Simulation summary

DD-r2SCANH gives N substituting for O (site 4 of 6) in CdZn2O3 (Pm) (8.33% N) a calculated max. energy gap near E_F of 1.681 eV, a calculated ε(lowest unoccupied) − ε(highest occupied) of 1.681 eV, a total spin moment per cell of 1 μ_B and a highest spin magnetic moment among all atomic sites of 0.649 μ_B. MS1 gives an Au dopant on a Zn site (site 2 of 3) in Zn3Cd3Se5Te (P3m1) (site fraction 1/12) (remark: doubtful: the moment doesn't fit the electron count, so bands are partly filled on this k-mesh) a total spin moment per cell of 0.552 μ_B and a highest spin magnetic moment among all atomic sites of 0.093 μ_B. HSE06 hybrid DFT predicts that Sc2LaNO2(11-20) (P-3m1) (6.4 Å slab) (remark: doubtful: it includes the strain energy of another functional's geometry) has an E_surf of 1.82 J m⁻². optB88-vdW predicts that the (010) surface of Mg-Y-Au-Zn compound Mg2Y3Au3Zn (Amm2) (13.0 Å slab) has a DOS near E_F (about ±0.2 eV) of 0.851 states/eV per atom. HSE06 hybrid DFT predicts that a C dopant on a N site (site 2 of 2) in B5N4P (Imm2) (site fraction 1/20) (remark: doubtful: it includes the strain energy of another functional's geometry) has a substitution energy of 1.96 eV. r2SCAN+D3(BJ)-ATM predicts that a neutral W-on-Nb antisite in Nb2WMoSe8 (niobium tungsten molybdenum selenide) (P-6m2) (36-atom supercell) has a DOS near E_F (about ±0.4 eV) of 0.367 states/eV per atom. HSE06 hybrid DFT gives the (11-20) surface of IrCo2Ni (P-6m2) (7.8 Å film) (remark: doubtful: it includes the strain energy of another functional's geometry) an E_surf of 1.99 J m⁻². DFT (PBEsol) predicts that Heusler AlCu2Sc(110) (6.5 Å slab) has an E_surf of 1.66 J m⁻². PBEsol+D3(BJ) gives the (100) surface of PbO2 (lead oxide) (Pnma) (12.2 Å slab) an electron work function of 6.91 eV. HSE06 hybrid DFT gives the (010) surface of In2PSb (Cm) (6.6 Å film) a calculated minimum direct band gap of 1.228 eV. DFT-LDA predicts that a Re dopant on an In site in beta-W-type InNb3 (site fraction 1/8) (remark: doubtful: it includes the strain energy of another functional's geometry) has a substitution energy of -0.83 eV. MACE-MPA-0 (machine-learned potential) gives the (110) surface of Rb2Ni3S4 (rubidium nickel sulfide) (Fmmm) (5.0 Å slab) an E_surf of 0.68 J m⁻². r2SCAN+D3(BJ) gives an isolated sheet of TiHfSe2Te2 (Cm) (number of layers: 1) an electron work function of 5.06 eV. HSE12s predicts that NbMo3S8 (Cm) has a calculated bandgap of 0.00 eV. PET-OMAD-S (machine-learned potential) predicts that WMo3P6Sb2 (Cm) has a θ_D from elastic constants of 453.6 K. HLE16 predicts that a Sb dopant on a P site in Al3GaPAs3 (P3m1) (site fraction 1/4) has a calculated max. energy gap near E_F of 1.502 eV and a calculated ε(lowest unoccupied) − ε(highest occupied) of 1.502 eV.